monoclinic TaVNb2O10 (space group No. 8) (at 2.5 GPa) was studied in HSE06 hybrid DFT (remark: doubtful: the cells may differ in a second way, such as a distortion that only some of them made, so their differences needn't come from the stated change), where its theoretical energy gap equals 2.32 eV.